{"formula": "tetragonal Mn2CoSi", "sg": "No. 119", "case": "(112) slab", "xc": "r2SCAN", "surface energy [J/m2]": 1.74}
{"formula": "cubic Sc4Ir7Ge6", "sg": "No. 229", "case": "(211) slab", "xc": "r2SCAN", "surface energy [J/m2]": 1.88}